Calculated properties

BCl$_4$Cs in #62; r2SCAN+rVV10; magnetic moment per atom 0.00 μ_B/atom
La3CBi in Pm-3m; r²SCAN; magnetic moment per atom 0.00 μ_B/atom
hexagonal H$_3$Y in #185; r²SCAN; magnetic moment per atom 0.00 μ_B/atom
GaHTe$_2$ in #9; HSEsol; magnetic moment per atom 0.00 μ_B/atom
As$_6$Ru$_5$Ti$_6$ in #38; r2SCAN+rVV10; magnetic moment per atom 0.00 μ_B/atom
RbTlS2 in I4/mcm; r2SCAN+rVV10; magnetic moment per atom 0.00 μ_B/atom
Li2Ti2O5 in P2/m; LDA; magnetic moment per atom 0.00 μ_B/atom
Lu$_2$O$_6$S in #15; r2SCAN+rVV10; magnetic moment per atom 0.00 μ_B/atom
CuFeF4 in I4/mcm; r²SCAN (remark: the magnetic order is undecided); magnetic moment per atom 0.13 μ_B/atom
Cr$_3$Li$_5$O$_8$ in #96; r2SCAN+U (remark: the magnetic order is undecided); magnetic moment per atom 0.44 μ_B/atom
Cl$_6$CsInSn in #14; HSEsol; magnetic moment per atom 0.00 μ_B/atom
BBa$_3$N$_3$ in #123; r²SCAN; magnetic moment per atom 0.00 μ_B/atom